Calculated properties

β-Zr (Im-3m); DFT (r2SCAN); nearest-neighbour Zr–Zr distance: 3.10 angstrom
monoclinic Ga21Ni10Ho4 (C2/m); DFT (r2SCAN); minimum Ni–Ga interatomic distance: 2.34 angstrom; minimum Ho–Ga interatomic distance: 2.85 angstrom
monoclinic PuNa2SbSe4 (P2/m); r2SCAN+rVV10; minimum Sb–Se interatomic distance: 2.88 angstrom; minimum Pu–Se interatomic distance: 2.91 angstrom; minimum Na–Se interatomic distance: 2.99 angstrom
monoclinic ScEuGe2O7 (C2); DFT (r2SCAN); minimum Ge–O interatomic distance: 1.74 angstrom; minimum Sc–O interatomic distance: 2.08 angstrom; minimum Eu–O interatomic distance: 2.27 angstrom
orthorhombic RhZrHf (Cmcm); DFT (r2SCAN); minimum Hf–Rh interatomic distance: 2.82 angstrom; minimum Zr–Rh interatomic distance: 2.84 angstrom
cubic Cr2ZnO4 (Fd-3m); r2SCAN+U; minimum Zn–O interatomic distance: 1.96 angstrom; minimum Cr–O interatomic distance: 1.99 angstrom
Ga2Mo3O12 (Pbcn); DFT (r2SCAN); minimum Mo–O interatomic distance: 1.76 angstrom; minimum Ga–O interatomic distance: 1.93 angstrom
monoclinic LiK2F4 (C2/m); DFT (r2SCAN); minimum Li–F interatomic distance: 1.94 angstrom; minimum K–F interatomic distance: 2.66 angstrom
triclinic C9H11N3O2S (P-1); r2SCAN+rVV10; minimum H–O interatomic distance: 0.97 angstrom; minimum H–N interatomic distance: 1.01 angstrom; minimum C–H interatomic distance: 1.08 angstrom; minimum C–N interatomic distance: 1.29 angstrom; minimum C–O interatomic distance: 1.36 angstrom; nearest-neighbour C–C distance: 1.39 angstrom
ScCuGa2 (Cmcm); DFT (r2SCAN); minimum Cu–Ga interatomic distance: 2.35 angstrom; minimum Sc–Cu interatomic distance: 2.91 angstrom
tetragonal SnIn3Sc12 (P4/mmm); DFT (r2SCAN); nearest-neighbour Sc–Sc distance: 3.19 angstrom; minimum Sc–In interatomic distance: 3.20 angstrom; minimum Sc–Sn interatomic distance: 3.20 angstrom
orthorhombic Hf3ScN (Pmn21); DFT (r2SCAN); minimum Hf–N interatomic distance: 2.22 angstrom; minimum Sc–N interatomic distance: 2.27 angstrom